Calculated properties

Calculations on the (110) surface of NbRu5Al4 (P4/mmm) (8.6 Å film) with HSEsol+SOC yield a WF of 4.8 eV. With PBEsol, we obtain for AsNpSe (P4/nmm, no. 129) a lattice parameter a of 3.914 Å and a length of lattice vector c of 8.174 Å. Experiment gives it a = 3.972, c = 8.584 Å (ZrSiS type). With HSE06, we obtain for the (001) face of AgBS2 (C2/c, no. 15) (9.2 Å film) an electron affinity (EA) of 3.5 eV. With PET-OMat-S (machine-learned potential), we obtain for Ca5AuZn4 (P4/mmm) an elastic stiffness coefficient c44 of 24.70 GPa and a ν_VRH of 0.244. With PBEsol, we obtain for Ag2ZnSiS4 (Pmn21) a calculated band gap Eg of 1.3 eV. Experimentally, Ag2ZnSiS4 (Pc) has an optical gap of 3.28 eV. Calculations on the (100) face of Pb2SSe2Sn (Imm2, no. 44) (6.3 Å film) with SCAN yield an ionization potential of 4.7 eV. Calculations on the (010) face of AlN2Y (Pna21, no. 33) (10.5 Å film) with r2SCAN+D3(BJ) (remark: doubtful: it includes the strain energy of another functional's geometry) yield a surface energy γ of 1.8 J m⁻². With r²SCAN, we obtain for the Ti_Nb defect in Co7Nb (Fm-3m, no. 225) (1 in 4) (remark: doubtful) a lattice parameter a of 7.163 Å, an average bond length at the dopant site (12 nearest neighbors) of 2.512 Å and an atomic volume change ΔΩ/Ω0 of -0.257 %. With LDA, we obtain for the S_Se defect in Cu2HgSeSnTe3 (Cm, no. 8) (1 in 4) a density of states N(E) averaged over approximately EF ± 0.4 eV of 0.167 states/eV per atom. Calculations on the (110) face of Fe3NiPt2 (P4/mmm, no. 123) (3.7 Å film) with HSE06 yield a density of states N(E) averaged over approximately EF ± 0.2 eV of 0.292 states/eV per atom and a largest on-site spin moment of 3.591 μB. Calculations on the (001) face of AgZn4 (C2/m, no. 12) (16.5 Å film) with r²SCAN (remark: doubtful) yield a density of states N(E) averaged over approximately EF ± 0.2 eV of 0.252 states/eV per atom. Calculations on the (11-20) face of C2N2NbZr3 (P-6m2, no. 187) (4.8 Å film) with HISS (remark: doubtful: it includes the strain energy of another functional's geometry) yield a surface energy γ of 3.2 J m⁻². Calculations on the Pt_Ag defect in Ag3Se8SnY3 (R-3m, no. 166) (1 in 6) with r2SCAN+rVV10+SOC (remark: doubtful: it includes the strain energy of another functional's geometry) yield a ΔE_sub of 1.3 eV. Calculations on Sn2WMo2S10 (Cm) with HSE06+D3 yield an average volume per atom of 20 Å^3/atom. With r²SCAN, we obtain for a neutral Ge vacancy (next to 3 C and 1 Si) in GeSi3C (Cm) (40-atom cell, from the pure elements) an E_form of 3.4 eV. With WC, we obtain for AlPt6Sc (P4/mmm, no. 123) a density of states N(E) averaged over approximately EF ± 0.4 eV of 0.566 states/eV per atom.